Computed values

AM05 predicts that the (100) surface of delta′-Ti2N [I41/amd] (6.2 Å film) has a density of states within about 0.2 eV of the Fermi energy of 0.555 states/eV per atom.